Ag<sub>3</sub>Sn(100)/SrMg(111); r²SCAN+rVV10; work of separation: 1.61 J/m²; shortest distance across: 2.75 Å; contact potential: 1.56 eV
Fd-3m YNi2(100) on Pm-3m Sr3BiN(100), fit 2; r²SCAN+rVV10 (remark: this method failed a lab check: work of separation); work of separation: 1.76 J/m²
NaCl(100)/AlInN<sub>2</sub>(100) [wurtzite (11-20)]; r²SCAN+rVV10; work of separation: 1.12 J/m²; shortest distance across: 2.29 Å; interface dipole: -2.40 eV
CuAl<sub>2</sub>(101)/CuSbS<sub>2</sub>(001); r²SCAN+rVV10 (remark: this method failed a lab check: work of separation); work of separation: 1.23 J/m²
Al₂O₃(0001) (R3̄c)/LiCoO₂(0001) (R3̄m) interface; r²SCAN+rVV10; work of separation: 2.35 J/m²; shortest distance across: 1.94 Å; interface dipole: 3.79 eV
Pd(100) (Fm3̄m)/K₂PtCl₆(100) (Fm3̄m) interface, coincidence cell 4; r²SCAN+rVV10 (remark: this method failed a lab check: work of separation); work of separation: 0.484 J/m²
Y<sub>4</sub>C<sub>5</sub>(110)/MoSi<sub>2</sub>(001); r²SCAN+rVV10; work of separation: 2.38 J/m²; shortest distance across: 1.89 Å; contact potential: -0.981 eV
NbIr(110)/Bi<sub>2</sub>S<sub>3</sub>(100); r²SCAN+rVV10 (remark: this method failed a lab check: work of separation); work of separation: 2.66 J/m²
ZnSnF<sub>6</sub>(01-12)/Ta<sub>3</sub>N<sub>5</sub>(110); r²SCAN+rVV10; work of separation: 0.887 J/m²; shortest distance across: 1.91 Å; interface dipole: 1.42 eV
P63/mmc MgMoN2(10-12) on Pm-3m BaSnO3(100); r²SCAN+rVV10; work of separation: 1.85 J/m²; shortest distance across: 2.09 Å; interface dipole: 0.716 eV
PdCoO<sub>2</sub>(0001)/WN(0001); r²SCAN+rVV10; work of separation: 6.94 J/m²; shortest distance across: 2.66 Å; contact potential: -0.846 eV
ScPt(110)/CuAlS<sub>2</sub>(101); r²SCAN+rVV10 (remark: this method failed a lab check: work of separation); work of separation: 1.44 J/m²
Pr(0001)/MgAu(110); r²SCAN+rVV10; work of separation: 2.01 J/m²; shortest distance across: 2.99 Å; contact potential: -0.827 eV
Re(0001)/MgAu(111); r²SCAN+rVV10; work of separation: 2.71 J/m²; shortest distance across: 2.79 Å; contact potential: 0.869 eV
CaF<sub>2</sub>(111)/NaYS<sub>2</sub>(0001); r²SCAN+rVV10; work of separation: 0.534 J/m²; shortest distance across: 2.46 Å; interface dipole: 1.07 eV
Cmcm Pd3Te2(010) on Pm-3m NdCd(100), fit 2; r²SCAN+rVV10; work of separation: 3.54 J/m²; shortest distance across: 2.90 Å; contact potential: 2.15 eV
In(110)/NbAu<sub>2</sub>(10-11); r²SCAN+rVV10; work of separation: 2.20 J/m²; shortest distance across: 2.71 Å; contact potential: -0.663 eV
La<sub>2</sub>SiO<sub>5</sub>(010)/SnO<sub>2</sub>(100); r²SCAN+rVV10; work of separation: 0.752 J/m²; shortest distance across: 2.06 Å; interface dipole: -1.02 eV
CuS<sub>2</sub>(110)/Nb<sub>5</sub>Si<sub>3</sub>(110); r²SCAN+rVV10; work of separation: 3.95 J/m²; shortest distance across: 2.22 Å; contact potential: 1.39 eV
R-3m NaLuS2(10-14) on P4mm BaTiO3(110), fit 3; r²SCAN+rVV10; work of separation: 0.900 J/m²; shortest distance across: 2.12 Å; interface dipole: 0.762 eV
KZnF<sub>3</sub>(100)/Si(110), coincidence cell 2; r²SCAN+rVV10; work of separation: 1.11 J/m²; shortest distance across: 1.64 Å; interface dipole: 0.170 eV
TaAs<sub>2</sub>(20-1)/NbAs<sub>2</sub>(10-1), coincidence cell 4; r²SCAN+rVV10; work of separation: 1.40 J/m²; shortest distance across: 2.43 Å; contact potential: 0.0351 eV
P212121 Ag2SiO3(001) on Fm-3m CaTe(100); r²SCAN+rVV10; work of separation: 1.41 J/m²; shortest distance across: 2.10 Å; interface dipole: 0.280 eV
Mo<sub>2</sub>GaC(0001)/HfTe<sub>2</sub>(0001); r²SCAN+rVV10; work of separation: 1.70 J/m²; shortest distance across: 2.69 Å; contact potential: -0.0454 eV
SrO(100)/trigonal La<sub>2</sub>O<sub>3</sub>(01-11); r²SCAN+rVV10; work of separation: 0.883 J/m²; shortest distance across: 2.37 Å; interface dipole: -0.701 eV
Li(100)/Ho(10-10), coincidence cell 3; r²SCAN+rVV10; work of separation: 1.30 J/m²; shortest distance across: 3.09 Å; contact potential: -0.449 eV
Cu<sub>2</sub>CdSiTe<sub>4</sub>(001)/SrTiO<sub>3</sub>(100); r²SCAN+rVV10; work of separation: 0.647 J/m²; shortest distance across: 1.91 Å; interface dipole: 2.03 eV
In(101)/Re(10-11), coincidence cell 3; r²SCAN+rVV10; work of separation: 2.92 J/m²; shortest distance across: 2.81 Å; contact potential: -1.17 eV
Ag(100)/Ba<sub>2</sub>In<sub>2</sub>O<sub>5</sub>(100); r²SCAN+rVV10 (remark: this method failed a lab check: work of separation); work of separation: 0.985 J/m²
Ba<sub>2</sub>ZnN<sub>2</sub>(101)/GaAs(111)B, coincidence cell 3; r²SCAN+rVV10; work of separation: 1.76 J/m²; shortest distance across: 1.90 Å; interface dipole: -4.22 eV
In(101)–LaScO<sub>3</sub>(100) interface; r²SCAN+rVV10 (remark: this method failed a lab check: a work of adhesion's change between two substrates); work of separation: 0.830 J/m²; work of adhesion (at most twice the metal's surface energy): 0.833 J/m²; contact angle: 52.2 degrees
AlB<sub>2</sub>(0001)/Ba<sub>2</sub>NF(0001); r²SCAN+rVV10 (remark: this method failed a lab check: work of separation); work of separation: 1.11 J/m²